Computed values

- ordered Hg0.4Zn0.6Se0.6Te0.4 in Cm, Fe_Zn (site 1 of 3), 1 in 9: GAM net spin magnetisation per cell 4.075 μB, maximum site-projected spin moment 3.300 μB
- SnMnCa2Se4 in P2/m, v_Ca (q = 0) (site 2 of 2), 32-atom cell: r²SCAN+rVV10 (remark: doubtful: the moment doesn't fit the electron count, so bands are partly filled on this k-mesh) net spin magnetisation per cell 18.25 μB, maximum site-projected spin moment 4.619 μB
- TiSiO4 in F-43m, Al substituting for Si, 1 in 4: PBEsol net spin magnetisation per cell 0.980 μB, maximum site-projected spin moment 0.083 μB
- ordered Sr0.75Ca0.25HfO3 in Pm, Lu_Hf (site 2 of 2), 1 in 8: vdW-DF-cx (remark: doubtful: the moment doesn't fit the electron count, so bands are partly filled on this k-mesh) net spin magnetisation per cell 0.890 μB, maximum site-projected spin moment 0.110 μB
- Al6InN7 in Imm2, Mg_Al (site 2 of 3), 16.7% Mg: DD-r²SCANH (remark: doubtful) net spin magnetisation per cell 0.500 μB, maximum site-projected spin moment 0.255 μB
- Cu8Ni4Sr in I4/mmm, Co_Cu (9-fold site), 3.12% Co: r2SCAN (remark: doubtful) net spin magnetisation per cell 3.192 μB
- GaCd2CuS4 in Cm, Sn_Ga, 1 in 4: PBEsol (remark: doubtful: the moment doesn't fit the electron count, so bands are partly filled on this k-mesh) net spin magnetisation per cell 0.630 μB, maximum site-projected spin moment 0.102 μB
- K2MgH4Cr2O10 in P-1, Ta_Cr, 1 in 6: r²SCAN+rVV10 net spin magnetisation per cell 1 μB, maximum site-projected spin moment 0.780 μB
- 1T-PtS2 in P-3m1, Co substituting for Pt, 16.7% Co: rVV10 (remark: doubtful) net spin magnetisation per cell 0.141 μB, maximum site-projected spin moment 0.037 μB
- ZrCa6Se8 in Fm-3m, Ca_i (q = 0), 30-atom cell: r²SCAN+D3(BJ) (remark: doubtful: the moment doesn't fit the electron count, so bands are partly filled on this k-mesh) net spin magnetisation per cell 1.768 μB, maximum site-projected spin moment 0.692 μB
- Cd5MgTe6 in P-4m2, Cl_Te (site 1 of 3), 1 in 12: PBEsol (remark: doubtful) net spin magnetisation per cell 0.233 μB, maximum site-projected spin moment 0.016 μB
- SiO2 in P-1, Pt_Si (site 1 of 2), 1 in 12: MS0 net spin magnetisation per cell 1.999 μB, maximum site-projected spin moment 0.915 μB
- τ-AlMn, Sb_Mn, 1 in 16: r2SCAN (remark: doubtful) net spin magnetisation per cell 41.67 μB
- thortveitite-type Sc2Ge2O7 in C2/m, Li_Ge, 12.5% Li: AM05 net spin magnetisation per cell 3 μB, maximum site-projected spin moment 0.642 μB
- Zn3Cd3Se5Te in P3m1, Ga_Zn (site 2 of 3), 1 in 12: PBEsol (remark: doubtful: the moment doesn't fit the electron count, so bands are partly filled on this k-mesh) net spin magnetisation per cell 0.556 μB, maximum site-projected spin moment 0.123 μB
- MgTe in R-3m, F_i (q = 0), 28-atom cell: r²SCAN+D3(BJ) (remark: doubtful: the moment doesn't fit the electron count, so bands are partly filled on this k-mesh) net spin magnetisation per cell 0.750 μB, maximum site-projected spin moment 0.081 μB
- Al3Ga4N7 in Cm, Mn_Al (site 2 of 3), 11.1% Mn: TM net spin magnetisation per cell 4.002 μB, maximum site-projected spin moment 3.452 μB
- FeIn2S4 in I-42m, neutral Fe vacancy, 35-atom cell: HSE06 net spin magnetisation per cell 18 μB, maximum site-projected spin moment 3.682 μB
- CsNiF3 in R3m, Mn substituting for Ni (site 1 of 2), 1 in 6: r2SCAN net spin magnetisation per cell 7 μB, maximum site-projected spin moment 4.388 μB
- NaLiSiH6 in P312, neutral Li vacancy, 72-atom cell: TASK net spin magnetisation per cell 1 μB, maximum site-projected spin moment 0.032 μB
- L12 Pd3Sn in Pm-3m, Ru substituting for Sn, 1 in 8: LDA (remark: doubtful: the moment doesn't fit the electron count, so bands are partly filled on this k-mesh) net spin magnetisation per cell 2.538 μB, maximum site-projected spin moment 1.541 μB
- MgMoO4 in C2/c, N substituting for O (2-fold site), 1 in 24: r2SCAN net spin magnetisation per cell 1 μB, maximum site-projected spin moment 0.594 μB
- LaTaO4 in Cmc21, In substituting for Ta, 1 in 4: r2SCAN net spin magnetisation per cell 2 μB, maximum site-projected spin moment 0.769 μB
- Rb2ZnAsH in P21/m, neutral Rb vacancy (17-fold site), 30-atom cell: PBEsol net spin magnetisation per cell 1 μB, maximum site-projected spin moment 0.097 μB
- HfSiC2 in P-4m2, B_C, 1 in 16: r²SCAN+rVV10 net spin magnetisation per cell 0.967 μB, maximum site-projected spin moment 0.301 μB
- MgRa2Sb2 in Ibam, Sn_Sb, 1 in 12: r2SCAN net spin magnetisation per cell 1 μB, maximum site-projected spin moment 0.280 μB
- ordered K0.5Na0.5LiS in P4mm, v_Li (q = 0), 24-atom cell: r2SCAN net spin magnetisation per cell 1 μB, maximum site-projected spin moment 0.222 μB
- MnAg2GeS4 in I-4, P_S, 1 in 16: r2SCAN net spin magnetisation per cell 1 μB, maximum site-projected spin moment 4.300 μB
- AlGa5N6 in Pm, v_Ga (q = 0) (site 5 of 5), 24-atom cell: PBEsol net spin magnetisation per cell 1 μB, maximum site-projected spin moment 0.501 μB
- ilmenite-type VCuO3 in R-3, Ir_Cu, 1 in 8: PBEsol net spin magnetisation per cell 2 μB, maximum site-projected spin moment 0.336 μB
- HfLi2TeO6 in R3, N_O (4-fold site), 1 in 24: PBEsol net spin magnetisation per cell 1 μB, maximum site-projected spin moment 0.649 μB
- BeCdGeO4 in I-4, Bi substituting for Ge, 1 in 5: optPBE-vdW net spin magnetisation per cell 0.925 μB, maximum site-projected spin moment 0.149 μB